DFT results

According to r2SCAN, hexagonal TiTaNb<sub>4</sub>N<sub>6</sub> (titanium tantalum niobium nitride) [P-6m2, #187] has a density of electronic states g(E) within roughly 0.4 eV on either side of the Fermi level of 0.269 states/eV per atom.
At the MS1 level, hexagonal Ta<sub>3</sub>C<sub>2</sub>S [P6<sub>3</sub>/mmc, #194] shows a density of electronic states g(E) within roughly 0.4 eV on either side of the Fermi level of 0.319 states/eV per atom.
At the vdW-DF2 level, La4CdNiO4 [Cmmm] shows a density of electronic states g(E) within roughly 0.4 eV on either side of the Fermi level of 0.675 states/eV per atom and a maximum phonon frequency at Γ (simulation cell) of 478.5 cm⁻¹.
According to HSE06, orthorhombic ScHf<sub>3</sub>Ti<sub>2</sub> intermetallic [Amm2, #38] has a density of electronic states g(E) within roughly 0.4 eV on either side of the Fermi level of 0.588 states/eV per atom, a Hill shear modulus of 64.25 GPa, an E<sub>Hill</sub> of 159.2 GPa, a maximum phonon frequency at Γ (simulation cell) of 248.1 cm⁻¹, an energy of mixing ΔE<sub>mix</sub> (reference states: ScTi<sub>5</sub> and ScHf<sub>5</sub>, both in space group P-62m) of 39.56 meV/atom and a ν<sub>H</sub> of 0.239.